{"formula": "Se2Ta3Te4", "sg": "C2/m", "case": "scheme: MBD-FI, parts: layers", "xc": "HSE06 without dispersion (on r2SCAN+rVV10's structures)", "exfoliation energy E_exf at the HSE06 level with no vdW term [meV Å⁻²]": 2.6}
{"formula": "PbFCl-type FIPb", "case": "scheme: MBD-FI, parts: layers", "xc": "HSE06 without dispersion (on r2SCAN+rVV10's structures)", "exfoliation energy E_exf at the HSE06 level with no vdW term [meV Å⁻²]": -1.6}
{"formula": "OTeZr", "sg": "P4/nmm", "case": "scheme: MBD-FI, parts: layers", "xc": "HSE06 without dispersion (on r2SCAN+D4's structures)", "exfoliation energy E_exf at the HSE06 level with no vdW term [meV Å⁻²]": 0.7}
{"formula": "SeSi2", "sg": "Cmcm", "case": "scheme: MBD-FI, parts: layers", "xc": "the tool for HSE06 with many-body dispersion", "exfoliation energy E_exf at the HSE06 level with no vdW term [meV Å⁻²]": -2.7}